Relaxed structures from a DFT study of these cases:
- an O vacancy with added 2 F near the interface of SiO2 on the polar faces of 4H-SiC
- an O vacancy near the interface of SiO2 on the polar faces of 4H-SiC

They can include metastable forms and reference structures, such as a clean host or a free molecule. Learned potentials proposed many of the starting structures, and made any amorphous part.

A periodic cell (C91F2H8O62Si120), relaxed in r2SCAN:
283
Lattice="11.0972 0 0 -0.4268 11.089 0 -0.8096 0.6209 25.9901" pbc="T T T"
C 4.053 4.65 0.527
C 3.168 7.635 0.628
C 10.835 0.135 0.749
C 4.923 1.637 0.655
C 1.879 2.394 0.732
C 9.956 3.056 0.728
C 6.155 6.867 0.708
C 8.27 9.039 0.703
C 7.922 1.022 0.774
C 7.017 3.892 0.794
C 9.215 6.04 0.798
C 0.175 8.304 0.809
C 5.295 9.823 0.789
C 2.301 10.577 0.755
C 1.068 5.409 0.876
Si 3.617 2.908 1.236
Si 0.584 3.609 1.278
Si 5.735 5.136 1.308
Si 2.822 5.891 1.299
Si 7.866 7.318 1.324
Si 4.875 8.096 1.336
Si 1.891 8.832 1.341
Si 7.019 10.319 1.292
Si 1.445 0.681 1.37
Si 6.576 2.178 1.374
Si 8.724 4.315 1.393
Si 9.977 9.521 1.371
Si 4.021 11.049 1.363
Si 9.613 1.38 1.479
Si -0.229 6.618 1.482
C 3.616 2.913 3.164
C 0.616 3.649 3.199
C 5.732 5.126 3.209
C 2.794 5.874 3.203
C 7.887 7.324 3.219
C 4.883 8.085 3.224
C 1.905 8.821 3.233
C 7.032 10.321 3.203
C 4.029 11.047 3.243
C 1.463 0.69 3.251
C 9.597 1.41 3.318
C 6.585 2.164 3.253
C 8.734 4.367 3.264
C -0.224 6.6 3.321
C 9.998 9.541 3.256
Si 2.339 4.143 3.819
Si 6.598 8.579 3.836
Si 6.166 0.439 3.868
Si 3.18 1.193 3.854
Si 0.208 1.928 3.894
Si 8.294 2.646 3.892
Si 5.305 3.402 3.853
Si 10.444 4.861 3.885
Si 7.444 5.605 3.857
Si 4.475 6.362 3.866
Si 1.504 7.095 3.874
Si 9.579 7.827 3.898
Si 3.608 9.319 3.87
Si 0.617 10.046 3.877
Si 8.727 10.771 3.896
C 2.339 4.137 5.733
C 7.446 5.608 5.75
C 6.595 8.575 5.738
C 6.168 0.428 5.759
C 3.183 1.185 5.758
C 0.201 1.919 5.777
C 8.295 2.644 5.772
C 5.31 3.395 5.753
C 10.445 4.861 5.767
C 4.467 6.359 5.757
C 1.495 7.09 5.762
C 9.582 7.825 5.778
C 3.609 9.315 5.765
C 0.621 10.045 5.773
C 8.726 10.772 5.777
Si 1.479 0.686 6.398
Si 9.581 1.412 6.383
Si 6.584 2.15 6.382
Si 3.61 2.905 6.39
Si 0.639 3.643 6.383
Si 8.73 4.372 6.375
Si 5.736 5.122 6.376
Si 2.765 5.856 6.389
Si -0.217 6.592 6.376
Si 7.866 7.339 6.371
Si 4.89 8.082 6.384
Si 1.908 8.815 6.396
Si 10.01 9.548 6.402
Si 7.017 10.29 6.397
Si 4.035 11.038 6.394
C 7.862 7.343 8.245
C 1.477 0.684 8.29
C 9.579 1.404 8.258
C 6.582 2.138 8.265
C 3.613 2.897 8.289
C 0.644 3.64 8.262
C 8.732 4.368 8.253
C 5.73 5.121 8.256
C 2.76 5.852 8.286
C -0.214 6.593 8.252
C 4.889 8.078 8.276
C 1.907 8.81 8.285
C 10.012 9.548 8.286
C 7.016 10.291 8.289
C 4.034 11.033 8.29
Si 6.995 3.868 8.847
Si 9.162 6.124 8.835
Si 7.876 0.929 8.919
Si 4.883 1.663 8.944
Si 1.909 2.413 8.929
Si 10.04 3.118 8.857
Si 4.035 4.619 8.925
Si 1.053 5.357 8.916
Si 6.165 6.842 8.899
Si 3.189 7.578 8.922
Si 0.197 8.312 8.907
Si 8.297 9.057 8.909
Si 5.309 9.797 8.928
Si 2.33 10.536 8.919
Si -0.664 11.279 8.913
C 10.05 3.103 10.718
C 6.985 3.855 10.698
C 9.161 6.126 10.683
C 7.879 0.93 10.831
C 1.907 2.417 10.836
C 4.038 4.617 10.832
C 1.051 5.351 10.826
C 6.165 6.838 10.794
C 3.192 7.577 10.827
C 0.192 8.303 10.797
C 8.296 9.052 10.802
C 5.309 9.793 10.831
C 2.324 10.534 10.807
C -0.669 11.283 10.805
C 4.88 1.659 10.872
Si 8.732 4.361 11.115
Si 1.471 0.684 11.419
Si 5.771 5.099 11.401
Si -0.259 6.568 11.406
Si 7.881 7.306 11.398
Si 1.895 8.808 11.425
Si 10.012 9.551 11.405
Si 7.021 10.286 11.446
Si 9.586 1.433 11.463
Si 6.606 2.17 11.46
Si 3.601 2.908 11.507
Si 0.603 3.629 11.465
Si 2.764 5.852 11.463
Si 4.9 8.069 11.471
Si 4.019 11.006 11.483
C 8.738 4.342 12.839
C 1.474 0.682 13.277
C 5.814 5.084 13.281
C -0.287 6.538 13.306
C 7.899 7.275 13.293
C 1.876 8.802 13.3
C 10.014 9.563 13.275
C 7.021 10.281 13.332
C 9.582 1.456 13.444
C 6.618 2.178 13.396
C 0.563 3.629 13.419
C 2.782 5.864 13.368
C 4.916 8.06 13.413
C 4.014 10.985 13.402
C 3.582 2.923 13.468
Si 7.635 5.443 13.813
Si 8.354 2.883 13.898
Si 10.194 4.798 13.866
Si 4.553 6.303 13.933
Si 1.418 7.078 13.905
Si 9.595 7.819 13.856
Si 0.615 10.049 13.895
Si 8.727 10.78 13.943
Si 6.166 0.424 13.963
Si 3.161 1.15 13.974
Si 0.224 1.878 14.007
Si 5.346 3.415 13.973
Si 2.248 4.197 14.044
Si 6.659 8.529 13.97
Si 3.553 9.221 14.038
C 8.718 4.413 15.164
H 1.251 7.155 15.35
O 9.537 7.947 15.488
O 0.667 10.211 15.543
O 6.045 0.388 15.576
O 2.955 1.027 15.607
O 5.505 3.624 15.607
O 4.795 6.169 15.563
O 6.983 8.56 15.603
O 8.728 10.518 15.576
O 0.427 1.66 15.67
O 2.002 4.472 15.659
O 3.321 8.948 15.656
Si 8.48 9.004 16.138
Si 1.528 0.542 16.235
H 8.698 4.453 16.25
Si 5.188 4.918 16.53
Si 6.226 0.696 17.133
H 10.4 1.702 17.116
Si 2.399 5.132 17.091
O 2.425 6.746 17.083
Si 3.065 8.239 17.108
O 7.447 1.74 17.281
O 3.882 4.583 17.42
O 4.892 1.393 17.74
O 6.282 5.275 17.659
O 8.742 8.931 17.705
O 4.525 8.153 17.781
O 1.206 11.488 17.837
O 6.098 10.357 17.854
O 9.997 1.456 17.961
O 2.074 9.09 18.064
O 1.495 4.569 18.305
Si 8.588 2.097 18.367
O 8.714 3.719 18.487
Si 5.573 9.028 18.626
O 8.941 6.426 18.658
Si 8.372 7.927 18.913
Si 1.456 10.302 18.943
O 6.761 8.008 19.028
Si 4.569 2.175 19.124
O 3.009 2.569 19.21
Si 5.894 5.002 19.252
O 5.511 3.439 19.377
Si 8.708 5.022 19.451
Si 1.9 3.662 19.599
H 4.844 5.883 19.75
O 0.043 9.976 19.652
O 8.111 1.401 19.753
O 4.847 9.533 19.965
O 0.546 2.92 20.091
O 7.246 5.183 20.13
O 2.488 10.639 20.169
O 4.952 1.137 20.294
O 9.027 8.509 20.253
O 9.821 4.796 20.595
Si 4.043 10.735 20.661
O 2.469 4.597 20.828
Si 10.053 9.626 20.797
Si 8.638 1.11 21.249
Si -0.488 3.509 21.2
O 9.192 10.907 21.284
O 9.547 2.396 21.659
O 1.022 6.601 21.707
Si 1.664 5.167 22.126
O -0.299 8.935 22.055
O 7.326 0.91 22.201
O 4.501 10.628 22.212
O 0.464 4.088 22.384
Si 0.18 7.552 22.715
Si 5.598 11.491 23.054
O 9.963 6.667 23.175
O 2.508 5.434 23.49
O 5.185 1.533 23.814
O 1.222 7.947 23.889
O 8.277 4.403 24.023
O 9.595 2.029 24.279
O 4.163 3.711 24.267
Si 9.364 5.636 24.26
O 5.039 6.019 24.305
O 6.728 8.2 24.329
O 3.964 8.251 24.281
O 2.353 10.142 24.349
O 8.707 10.374 24.335
O 6.143 10.604 24.279
O -0.026 11.335 24.317
O 2.614 1.616 24.375
F -0.537 4.614 24.608
Si 3.66 5.177 24.613
Si 2.44 8.576 24.742
Si 4.082 2.205 24.759
Si 5.317 7.526 24.834
Si 7.319 9.668 24.841
Si 1.474 11.356 24.903
Si 9.591 11.664 24.872
Si 8.598 3.103 24.999
O 7.305 2.099 25.357
O 8.738 6.644 25.363
F 0.408 6.409 25.478
H 1.027 2.991 25.626
H 6.229 4.5 25.689
H -0.662 8.849 25.705
H 4.461 10.454 25.686

A periodic cell (C91F2H8O62Si120, charge -2), relaxed in r2SCAN:
283
Lattice="11.0972 0 0 -0.4268 11.089 0 -0.8096 0.6209 25.9901" pbc="T T T"
C 4.057 4.647 0.521
C 4.929 1.633 0.649
C 3.175 7.639 0.65
C 1.876 2.397 0.738
C 9.975 3.055 0.749
C 6.161 6.864 0.709
C 8.269 9.031 0.711
C 10.838 0.132 0.765
C 7.934 1 0.81
C 7.017 3.881 0.8
C 1.04 5.349 0.762
C 9.154 6.038 0.766
C 0.178 8.303 0.78
C 5.296 9.812 0.809
C 2.301 10.578 0.76
Si 3.611 2.914 1.219
Si 0.602 3.681 1.247
Si 2.697 5.851 1.167
Si 5.73 5.129 1.295
Si -0.182 6.529 1.302
Si 7.867 7.308 1.349
Si 4.871 8.078 1.343
Si 1.883 8.823 1.328
Si 7.024 10.308 1.311
Si 1.444 0.69 1.368
Si 6.585 2.171 1.368
Si 8.733 4.314 1.385
Si 9.986 9.505 1.359
Si 4.021 11.046 1.357
Si 9.627 1.388 1.492
C 3.613 2.906 3.161
C 0.608 3.616 3.221
C 5.728 5.119 3.209
C 2.781 5.863 3.164
C -0.25 6.586 3.242
C 7.87 7.326 3.243
C 4.879 8.077 3.236
C 1.896 8.813 3.229
C 7.027 10.307 3.224
C 4.026 11.041 3.246
C 1.461 0.681 3.259
C 9.597 1.398 3.338
C 6.582 2.155 3.26
C 8.728 4.354 3.272
C 9.995 9.532 3.255
Si 3.175 1.19 3.843
Si 5.3 3.397 3.84
Si 2.322 4.144 3.789
Si 10.449 4.857 3.85
Si 7.44 5.596 3.847
Si 4.447 6.346 3.837
Si 1.479 7.065 3.815
Si 6.59 8.569 3.844
Si 6.162 0.431 3.864
Si 0.207 1.925 3.896
Si 8.295 2.64 3.888
Si 9.586 7.803 3.865
Si 3.598 9.307 3.856
Si 0.613 10.036 3.864
Si 8.727 10.76 3.892
C 2.338 4.13 5.729
C 1.485 7.08 5.739
C 6.165 0.421 5.765
C 3.181 1.179 5.761
C 0.198 1.905 5.792
C 8.293 2.636 5.779
C 5.308 3.389 5.753
C 10.442 4.857 5.759
C 7.442 5.601 5.753
C 4.461 6.352 5.751
C 9.581 7.816 5.77
C 6.588 8.569 5.752
C 3.604 9.308 5.764
C 0.618 10.037 5.773
C 8.723 10.762 5.784
Si 1.476 0.677 6.391
Si 9.58 1.403 6.378
Si 6.582 2.145 6.374
Si 3.605 2.902 6.376
Si 0.636 3.638 6.364
Si 8.732 4.368 6.361
Si 5.731 5.119 6.362
Si 2.758 5.851 6.364
Si -0.22 6.584 6.354
Si 7.867 7.333 6.359
Si 4.884 8.073 6.373
Si 1.901 8.8 6.375
Si 10.008 9.536 6.389
Si 7.015 10.283 6.392
Si 4.031 11.031 6.384
C -0.214 6.589 8.248
C 7.864 7.339 8.247
C 1.478 0.677 8.294
C 9.578 1.398 8.264
C 6.581 2.134 8.268
C 3.612 2.893 8.289
C 0.643 3.636 8.259
C 8.733 4.364 8.255
C 5.729 5.117 8.255
C 2.758 5.849 8.28
C 4.886 8.073 8.277
C 1.905 8.804 8.281
C 10.012 9.542 8.287
C 7.015 10.287 8.295
C 4.033 11.028 8.293
Si 10.04 3.114 8.849
Si 6.995 3.865 8.84
Si 9.164 6.12 8.827
Si 7.876 0.925 8.916
Si 4.882 1.66 8.936
Si 1.908 2.409 8.919
Si 4.033 4.617 8.913
Si 1.052 5.354 8.904
Si 6.165 6.838 8.889
Si 3.187 7.573 8.912
Si 0.198 8.307 8.898
Si 8.298 9.053 8.904
Si 5.309 9.792 8.923
Si 2.33 10.529 8.912
Si -0.664 11.273 8.907
C 10.053 3.1 10.72
C 6.988 3.854 10.698
C 9.164 6.125 10.684
C 7.88 0.928 10.836
C 1.909 2.416 10.835
C 4.039 4.617 10.829
C 1.053 5.349 10.824
C 6.168 6.836 10.794
C 3.194 7.575 10.828
C 0.195 8.302 10.799
C 8.298 9.052 10.808
C 5.312 9.792 10.835
C 2.328 10.531 10.809
C -0.666 11.28 10.808
C 4.882 1.657 10.874
Si 8.735 4.36 11.111
Si 1.474 0.682 11.413
Si 5.773 5.098 11.393
Si -0.255 6.567 11.401
Si 7.884 7.305 11.395
Si 1.899 8.806 11.424
Si 10.016 9.549 11.405
Si 9.589 1.43 11.46
Si 6.608 2.169 11.457
Si 3.603 2.908 11.499
Si 0.606 3.628 11.458
Si 2.766 5.851 11.455
Si 4.904 8.067 11.466
Si 7.023 10.285 11.45
Si 4.023 11.005 11.481
C 8.742 4.342 12.838
C 1.48 0.683 13.274
C 5.819 5.085 13.278
C -0.28 6.538 13.308
C 7.905 7.275 13.296
C 1.883 8.803 13.305
C 10.021 9.563 13.281
C 7.024 10.283 13.346
C 6.622 2.18 13.397
C 0.568 3.631 13.418
C 2.787 5.866 13.365
C 4.923 8.06 13.414
C 4.022 10.987 13.406
C 9.587 1.454 13.451
C 3.586 2.927 13.467
Si 7.639 5.442 13.811
Si 8.359 2.883 13.898
Si 10.199 4.798 13.863
Si 4.558 6.304 13.929
Si 1.425 7.079 13.905
Si 9.601 7.818 13.859
Si 0.623 10.052 13.898
Si 6.17 0.43 13.977
Si 3.167 1.154 13.966
Si 0.231 1.88 14.004
Si 5.35 3.417 13.971
Si 2.252 4.202 14.044
Si 6.666 8.529 13.977
Si 3.564 9.223 14.04
Si 8.733 10.777 13.954
C 8.722 4.412 15.165
H 1.265 7.154 15.352
O 9.546 7.94 15.491
O 0.68 10.224 15.546
O 6.044 0.425 15.594
O 2.967 1.039 15.599
O 5.51 3.628 15.604
O 4.801 6.172 15.559
O 6.993 8.554 15.613
O 8.737 10.505 15.588
O 0.441 1.672 15.667
O 2.003 4.494 15.659
O 3.351 8.957 15.663
Si 1.544 0.558 16.235
Si 8.491 8.992 16.158
H 8.702 4.453 16.251
Si 5.195 4.922 16.529
H 10.386 1.742 17.105
Si 2.408 5.148 17.096
O 2.463 6.765 17.09
Si 3.108 8.257 17.124
Si 6.21 0.73 17.16
O 7.418 1.789 17.316
O 3.886 4.58 17.411
O 6.288 5.292 17.651
O 8.766 8.906 17.721
O 1.676 0.431 17.832
O 4.86 1.402 17.77
O 4.571 8.173 17.797
O 9.974 1.456 17.932
O 6.11 10.387 17.861
O 2.117 9.12 18.066
O 1.492 4.601 18.302
Si 8.586 2.11 18.396
O 8.742 3.726 18.542
O 8.963 6.423 18.72
Si 5.608 9.059 18.658
Si 1.483 10.332 18.946
Si 8.424 7.937 18.975
O 6.808 8.064 19.087
Si 4.551 2.207 19.156
O 3.012 2.664 19.293
Si 5.906 5.013 19.25
O 5.533 3.448 19.355
Si 8.725 5.023 19.528
Si 1.866 3.745 19.649
O 0.054 10.028 19.608
H 4.841 5.887 19.729
O 8.123 1.374 19.759
O 4.855 9.572 19.973
O 0.521 2.955 20.088
O 7.238 5.188 20.135
O 2.503 10.669 20.175
O 4.945 1.171 20.321
O 9.139 8.502 20.286
O 9.814 4.781 20.686
Si 4.052 10.764 20.694
Si -0.952 9.647 20.831
O 2.337 4.751 20.852
Si 8.645 1.079 21.264
Si -0.486 3.48 21.267
O 9.214 10.893 21.281
O 9.546 2.36 21.67
O 0.737 6.56 21.926
O -0.071 9.068 22.041
O 7.326 0.875 22.189
Si 1.545 5.198 22.235
O 4.507 10.643 22.236
O 0.508 3.953 22.45
F 7.88 6.176 22.708
Si 0.078 7.69 22.912
Si 5.601 11.52 23.085
O 2.485 5.474 23.519
O 9.764 7.328 23.527
O 5.187 1.598 23.774
Si 8.846 5.914 23.968
O 8.075 4.311 24.114
O 1.207 7.902 24.058
O 4.113 3.723 24.244
F -0.834 5.128 24.187
O 9.643 2.082 24.309
O 5.022 6.031 24.303
O 3.955 8.261 24.299
O 6.643 8.311 24.262
O 2.343 10.141 24.342
O 8.678 10.435 24.337
O 6.129 10.691 24.344
O -0.033 11.34 24.329
O 2.622 1.603 24.367
Si 3.648 5.192 24.627
Si 4.076 2.222 24.751
Si 5.322 7.536 24.829
Si 2.449 8.588 24.797
Si 7.303 9.704 24.847
Si 10.014 0.614 24.888
Si 1.469 11.354 24.908
Si 8.594 3.129 25.03
O 8.185 6.574 25.333
O 7.362 2.02 25.402
H 1.011 3.006 25.63
H 6.257 4.493 25.695
H -0.651 8.895 25.672
H 4.471 10.441 25.707

A periodic cell (C91F2H8O62Si120), relaxed in r2SCAN:
283
Lattice="11.0972 0 0 -0.4268 11.089 0 -0.8096 0.6209 25.9901" pbc="T T T"
C 4.057 4.642 0.516
C 4.925 1.635 0.638
C 3.162 7.63 0.636
C 7.949 1.04 0.743
C 1.882 2.383 0.746
C 9.154 6.055 0.748
C 6.145 6.87 0.695
C 8.263 9.039 0.701
C 2.306 10.563 0.749
C 10.842 0.119 0.753
C 10.006 3.061 0.753
C 7.022 3.889 0.769
C 1.032 5.307 0.776
C 0.173 8.297 0.774
C 5.293 9.82 0.782
Si 3.62 2.901 1.228
Si 2.786 5.867 1.217
Si 6.585 2.176 1.346
Si 5.735 5.134 1.291
Si 7.842 7.326 1.338
Si 4.869 8.092 1.334
Si 1.883 8.823 1.336
Si 7.021 10.327 1.277
Si 1.451 0.664 1.37
Si 0.599 3.575 1.366
Si 8.731 4.317 1.367
Si -0.239 6.582 1.363
Si 9.974 9.507 1.364
Si 4.022 11.046 1.355
Si 9.627 1.372 1.481
C 2.758 5.851 3.147
C 6.584 2.154 3.232
C 3.613 2.901 3.158
C 0.612 3.614 3.246
C 8.729 4.359 3.244
C 5.724 5.116 3.192
C -0.236 6.571 3.239
C 7.869 7.322 3.222
C 4.872 8.076 3.217
C 1.894 8.809 3.224
C 9.993 9.526 3.247
C 7.025 10.316 3.192
C 4.025 11.039 3.235
C 1.461 0.673 3.251
C 9.596 1.395 3.318
Si 5.303 3.391 3.839
Si 2.336 4.128 3.818
Si 7.434 5.597 3.845
Si 4.451 6.347 3.833
Si 1.483 7.075 3.836
Si 6.586 8.575 3.833
Si 6.161 0.432 3.858
Si 3.177 1.181 3.851
Si 0.203 1.9 3.911
Si 8.291 2.636 3.88
Si 10.437 4.849 3.871
Si 9.576 7.805 3.868
Si 3.597 9.309 3.86
Si 0.61 10.031 3.872
Si 8.72 10.756 3.889
C 5.305 3.384 5.741
C 2.336 4.126 5.729
C 7.437 5.597 5.738
C 4.451 6.346 5.733
C 1.481 7.075 5.735
C 6.585 8.567 5.733
C 6.162 0.419 5.751
C 3.177 1.175 5.755
C 0.194 1.901 5.786
C 8.29 2.635 5.762
C 10.437 4.853 5.755
C 9.579 7.808 5.756
C 3.599 9.305 5.756
C 0.614 10.033 5.767
C 8.718 10.758 5.771
Si 1.474 0.672 6.399
Si 9.572 1.399 6.382
Si 6.579 2.14 6.375
Si 3.606 2.894 6.384
Si 0.632 3.632 6.376
Si 8.722 4.364 6.366
Si 5.725 5.113 6.361
Si 2.754 5.847 6.377
Si -0.225 6.58 6.365
Si 7.86 7.329 6.357
Si 4.879 8.07 6.372
Si 1.898 8.8 6.384
Si 10.004 9.533 6.392
Si 7.009 10.28 6.392
Si 4.029 11.028 6.388
C 8.725 4.36 8.245
C 5.721 5.114 8.244
C -0.22 6.584 8.243
C 7.857 7.335 8.235
C 1.472 0.673 8.29
C 9.57 1.394 8.255
C 6.575 2.13 8.259
C 3.606 2.888 8.284
C 0.636 3.631 8.255
C 2.752 5.845 8.277
C 4.88 8.068 8.266
C 1.9 8.799 8.276
C 10.004 9.537 8.278
C 7.008 10.283 8.285
C 4.027 11.024 8.286
Si 6.987 3.86 8.84
Si 9.156 6.116 8.828
Si 7.868 0.92 8.916
Si 4.876 1.655 8.94
Si 1.902 2.404 8.925
Si 10.032 3.109 8.852
Si 4.027 4.612 8.918
Si 1.045 5.349 8.911
Si 6.158 6.834 8.89
Si 3.181 7.569 8.917
Si 0.191 8.303 8.901
Si 8.29 9.048 8.904
Si 5.302 9.787 8.924
Si 2.324 10.525 8.916
Si -0.671 11.268 8.908
C 10.044 3.097 10.714
C 6.978 3.85 10.691
C 9.155 6.121 10.678
C 7.871 0.924 10.828
C 1.9 2.411 10.832
C 4.03 4.611 10.827
C 1.044 5.344 10.822
C 6.159 6.832 10.788
C 3.185 7.569 10.824
C 0.186 8.297 10.793
C 8.289 9.047 10.8
C 5.302 9.786 10.829
C 2.319 10.526 10.806
C -0.675 11.276 10.802
C 4.873 1.652 10.87
Si 8.725 4.356 11.111
Si 1.465 0.676 11.416
Si 5.764 5.094 11.396
Si -0.265 6.563 11.404
Si 7.875 7.301 11.396
Si 1.889 8.801 11.425
Si 10.006 9.544 11.404
Si 7.013 10.281 11.448
Si 9.58 1.427 11.459
Si 6.599 2.165 11.457
Si 3.593 2.902 11.505
Si 0.596 3.623 11.462
Si 2.757 5.845 11.461
Si 4.894 8.062 11.47
Si 4.014 11 11.485
C 8.731 4.339 12.835
C 1.469 0.677 13.275
C 5.807 5.08 13.277
C -0.293 6.534 13.306
C 7.893 7.271 13.293
C 1.87 8.797 13.301
C 10.009 9.559 13.274
C 7.013 10.279 13.337
C 9.577 1.452 13.441
C 6.612 2.175 13.391
C 0.557 3.625 13.418
C 2.775 5.859 13.368
C 4.911 8.055 13.414
C 4.011 10.98 13.408
C 3.574 2.92 13.469
Si 7.628 5.438 13.81
Si 8.348 2.879 13.894
Si 10.187 4.793 13.863
Si 4.546 6.298 13.933
Si 1.413 7.073 13.907
Si 9.588 7.815 13.859
Si 0.61 10.045 13.897
Si 8.722 10.777 13.943
Si 6.161 0.427 13.974
Si 3.155 1.146 13.974
Si 0.219 1.873 14.005
Si 5.34 3.411 13.97
Si 6.655 8.526 13.975
Si 3.549 9.216 14.043
Si 2.239 4.195 14.052
C 8.71 4.408 15.161
H 1.251 7.147 15.354
O 9.532 7.946 15.49
O 0.663 10.21 15.545
O 6.045 0.429 15.59
O 2.949 1.024 15.608
O 5.502 3.619 15.603
O 4.783 6.16 15.563
O 6.981 8.563 15.609
O 8.727 10.518 15.577
O 0.423 1.657 15.667
O 1.985 4.478 15.67
O 3.32 8.942 15.661
Si 8.48 9.006 16.146
Si 1.523 0.54 16.239
H 8.69 4.449 16.247
Si 5.178 4.909 16.529
H 10.388 1.732 17.094
Si 2.392 5.129 17.107
O 2.437 6.745 17.101
Si 3.072 8.242 17.121
Si 6.21 0.739 17.154
O 7.43 1.785 17.318
O 3.873 4.562 17.418
O 6.272 5.275 17.655
O 8.753 8.947 17.713
O 4.868 1.433 17.759
O 4.535 8.175 17.795
O 1.209 11.492 17.841
O 9.996 1.495 17.946
O 6.081 10.396 17.869
O 2.08 9.096 18.076
O 1.494 4.58 18.336
Si 8.596 2.136 18.383
O 8.738 3.756 18.521
Si 5.577 9.058 18.642
O 8.952 6.462 18.701
Si 8.387 7.967 18.944
O 6.774 8.05 19.045
Si 1.469 10.312 18.956
Si 4.547 2.204 19.154
O 2.987 2.6 19.291
Si 5.878 5.027 19.251
O 5.486 3.47 19.405
Si 8.701 5.058 19.488
Si 1.875 3.702 19.661
H 4.827 5.92 19.726
O 0.065 9.993 19.681
O 8.144 1.431 19.77
O 4.857 9.55 19.989
O 7.224 5.209 20.127
O 0.517 2.989 20.185
O 2.504 10.658 20.176
O 4.961 1.158 20.307
O 9.043 8.559 20.282
O 9.784 4.851 20.668
Si 4.055 10.755 20.681
Si 10.079 9.664 20.837
O 2.414 4.654 20.889
Si 8.657 1.145 21.27
Si -0.52 3.577 21.297
O 9.231 10.959 21.31
O 9.522 2.445 21.719
O 1.001 6.677 21.782
O -0.277 8.996 22.114
O 7.338 0.925 22.203
Si 1.623 5.234 22.191
O 4.514 10.658 22.235
O 0.407 4.176 22.503
Si 0.143 7.601 22.799
F 7.507 6.292 22.858
Si 5.604 11.546 23.062
O 9.951 6.742 23.255
O 2.503 5.516 23.523
O 5.195 1.616 23.782
Si 8.666 6.009 23.879
O 8.633 4.386 24.021
O 1.1 7.904 24.076
O 4.084 3.719 24.238
O 9.745 2.052 24.313
O 5.058 6.007 24.322
O 3.894 8.179 24.265
O 6.607 8.33 24.278
O 2.352 10.107 24.329
O 8.681 10.402 24.329
O 6.136 10.731 24.34
O -0.018 11.257 24.323
O 2.614 1.582 24.359
Si 3.657 5.195 24.616
Si 4.063 2.216 24.739
Si 5.287 7.537 24.817
Si 2.404 8.555 24.771
Si 7.279 9.725 24.845
Si 1.482 11.323 24.896
Si 9.617 11.647 24.878
Si 8.751 3.125 25.028
O 7.418 2.129 25.335
F 0.125 5.729 25.334
O 8.366 6.718 25.293
H 0.994 3.009 25.64
H 6.227 4.489 25.665
H -0.651 8.896 25.667
H 4.452 10.449 25.68
